Calculated properties

Q: What does r²SCAN+rVV10 give for the reaction iPrOH → OiPr* + H* (by O-H scission; iPrOH = isopropanol) on clean Cu(111) surface (0.88 nm² periodic slab model) (remark: not checked against measurements)?
A: The energy of the adsorbed products relative to the separated reactants is -0.94 eV.

Task: estimate the TASK on r²SCAN geometries result for Si3Ge:Sb (P-4m2, 4.17% of Si sites, [Sb] = 1.5×10²¹ cm⁻³) (ordered alloy, periodic array of neutral dopants, site beside 2 Si and 2 Ge, at the undoped r2SCAN lattice, site symmetry mm2, no spin-orbit coupling) (remark: the same calculation in HSE06 missed its lab check; another form is close in energy, and other methods may prefer it).
Answer: computed doping-induced band gap change between the host-like band edges -0.046 eV

Q: What does r²SCAN+rVV10 give for a Te atom (bonded to 2 C) of gaseous diethyltellurium (TeEt2) (isolated molecule)?
A: The Te–C bond length is 2.16 Å.

Task: estimate the DLPNO-CCSD(T)/CBS//B3LYP-D4 plus ωB97M-V/SMD solvation result for Si–Si bond rupture in aqueous medium with OH⁻ as the etching species (silicon represented by the cluster Si(SiH3)2(OH)–SiH3) (microsolvated by 3 extra waters, 1 mol/L etchant, associative route) (remark: this method missed its lab check).
Answer: free energy of activation ΔG_act (25 °C, max. rise from reactants or any prior minimum) 61.8 kJ mol⁻¹ and log10(k_Eyring/s⁻¹) per bond at 25 °C with 1 mol/L etchant 2.0